Calculated properties

Cr$_3$Pd (No. 223) by DFT-LDA => DOS within ~0.2 eV of E$_F$ 1.478 states/eV per atom
Pd$_2$CuGa (No. 123) by SCAN => DOS within ~0.2 eV of E$_F$ 0.184 states/eV per atom, Fermi-surface average of v$_F$ 6.371 10⁵ m/s
rutile VO$_2$, +3% uniaxial strain along [110] by BEEF-vdW => DOS within ~0.2 eV of E$_F$ 0.528 states/eV per atom, spin polarization P close to the Fermi level 98.02 %, maximum local spin moment 1.111 Bohr magnetons
RhNi$_3$Pd$_2$ (No. 123) by GGA-PBEsol => DOS within ~0.2 eV of E$_F$ 1.657 states/eV per atom, spin polarization P close to the Fermi level -40.80 %, maximum local spin moment 0.737 Bohr magnetons
B$_2$Al$_2$NP$_3$ (No. 156), +1% uniaxial strain along [11-20], other dimensions held by r2SCAN+D3(BJ) => DOS within ~0.2 eV of E$_F$ 0.033 states/eV per atom
NbWGe$_2$Si$_2$ (No. 12), +1.6% biaxial strain in the (001) plane, other dimensions held by DFT-LDA => DOS within ~0.2 eV of E$_F$ 0.266 states/eV per atom, strain energy 10.61 meV/atom, ⟨σ$_∥$⟩ (tension positive) 7.109 GPa
Y$_3$Si$_2$C$_2$ (No. 139) by DFT-LDA => DOS within ~0.2 eV of E$_F$ 0.578 states/eV per atom
Hf$_2$CN (No. 12) by WC => DOS within ~0.2 eV of E$_F$ 0.228 states/eV per atom
Ti2Tl3 (Fdd2) by GGA-PBEsol => DOS within ~0.2 eV of E$_F$ 0.715 states/eV per atom
W$_2$P$_3$ (No. 12) by r2SCAN+rVV10 => DOS within ~0.2 eV of E$_F$ 0.301 states/eV per atom
ordered SrPt$_2$Ga$_{1.5}$Al$_{0.5}$ (No. 115), +1% uniaxial strain along [001] by r²SCAN => DOS within ~0.2 eV of E$_F$ 0.464 states/eV per atom, strain energy 0.155 meV/atom, uniaxial normal stress (compression negative) 0.624 GPa
Pt$_3$Cu$_2$ (No. 166), at 10 GPa by GGA-PBEsol => DOS within ~0.2 eV of E$_F$ 0.788 states/eV per atom
Pu4BiAs3 (Pm-3m) by HSE => DOS within ~0.2 eV of E$_F$ 1.054 states/eV per atom, spin polarization P close to the Fermi level 99.09 %, maximum local spin moment 4.945 Bohr magnetons
Ru2CoPt4Cu (P4/mmm), -1.5% biaxial strain in the (001) plane by DFT-LDA => DOS within ~0.2 eV of E$_F$ 1.308 states/eV per atom, spin polarization P close to the Fermi level -8.28 %, maximum local spin moment 1.615 Bohr magnetons
ordered Mg$_3$PdAl$_{0.5}$Ga$_{0.5}$ (No. 25) by vdW-DF-cx => DOS within ~0.2 eV of E$_F$ 0.368 states/eV per atom
Cu2Co3PtAl2 (Pmmm) by r²SCAN => DOS within ~0.2 eV of E$_F$ 0.474 states/eV per atom, spin polarization P close to the Fermi level -32.70 %, maximum local spin moment 1.797 Bohr magnetons
PdAu (No. 166) by GGA-PBEsol => DOS within ~0.2 eV of E$_F$ 0.705 states/eV per atom, Fermi-surface average of v$_F$ 4.888 10⁵ m/s
V$_3$PbC (No. 63) by OFR2 => DOS within ~0.2 eV of E$_F$ 0.646 states/eV per atom
Ru$_2$B$_3$ (No. 194) by r2SCAN-L => DOS within ~0.2 eV of E$_F$ 0.209 states/eV per atom
Sr$_3$Ag$_4$Si$_2$ (No. 12), on the lattice of Sr3Zn4Si2 by optB88-vdW => DOS within ~0.2 eV of E$_F$ 0.402 states/eV per atom
Mo$_2$In$_2$C (No. 194) by r²SCAN => DOS within ~0.2 eV of E$_F$ 0.469 states/eV per atom
ordered Ba$_{0.5}$Sr$_{0.5}$ZnSn (No. 164), -0.8% biaxial strain in the (0001) plane by rMS-RPBEl => DOS within ~0.2 eV of E$_F$ 0.274 states/eV per atom
Na$_2$LiFeH$_6$ (No. 225) by GGA-PBEsol => DOS within ~0.2 eV of E$_F$ 0.679 states/eV per atom, spin polarization P close to the Fermi level -100 %, Hill shear modulus 34.39 GPa, Hill Young's modulus E$_H$ 81.25 GPa, elastic constant C$_{11}$ 81.46 GPa, elastic constant C$_{12}$ 22.96 GPa
Pd$_2$ZrPb$_3$ (No. 42) by GGA-PBEsol => DOS within ~0.2 eV of E$_F$ 0.597 states/eV per atom, Hill shear modulus 22.28 GPa, Hill Young's modulus E$_H$ 61.91 GPa, VRH Poisson's ratio 0.390, polycrystalline longitudinal sound velocity 3.233 km s⁻¹, S-wave velocity of the polycrystalline material 1.375 km s⁻¹
LaCo$_2$Ga (No. 194), on the lattice of LaPd2Ga by r²SCAN (remark: doubtful) => DOS within ~0.2 eV of E$_F$ 0.985 states/eV per atom
VRuCoIn (P4mm) by GGA-PBEsol => DOS within ~0.2 eV of E$_F$ 0.865 states/eV per atom, Fermi-surface average of v$_F$ 1.523 10⁵ m/s, spin polarization P close to the Fermi level 31.92 %, Hill shear modulus 76.28 GPa, Hill Young's modulus E$_H$ 202.2 GPa, elastic constant C$_{11}$ 302.6 GPa
Al$_5$N$_3$As$_2$ (No. 160) by DFT-LDA => DOS within ~0.2 eV of E$_F$ 0.165 states/eV per atom
Fe3CoMnNi (P4mm) by rMS-RPBEl => DOS within ~0.2 eV of E$_F$ 0.999 states/eV per atom, spin polarization P close to the Fermi level -38.77 %, maximum local spin moment 2.910 Bohr magnetons
FeAu$_2$Ag$_6$ (No. 12) by optPBE-vdW => DOS within ~0.2 eV of E$_F$ 0.560 states/eV per atom, spin polarization P close to the Fermi level -50.62 %, maximum local spin moment 2.955 Bohr magnetons
Ru3Mo3Ni2 (P4mm), on the lattice of W3Mo3Ni2 by DFT-LDA => DOS within ~0.2 eV of E$_F$ 0.790 states/eV per atom
Nb$_2$AuC (No. 194), +3% biaxial strain in the (11-20) plane by MS-B86bl => DOS within ~0.2 eV of E$_F$ 0.526 states/eV per atom
CV$_2$ (No. 164) by DFT-LDA => DOS within ~0.2 eV of E$_F$ 0.565 states/eV per atom, Fermi-surface average of v$_F$ 2.113 10⁵ m/s